First-principles data

Calculations on KNaCmTaO5 (P4/nmm) with r²SCAN yield a quadrupole coupling size (Na) of 1.81 MHz, a highest NQR line (Na) of 0.906 MHz, a field gradient Vzz (Ta) of 24.1 ×10²¹ V/m², a field gradient's asymmetry (Ta) of 0.00, a quadrupole coupling size (Ta) of 1849 MHz and a highest NQR line (Ta) of 396 MHz.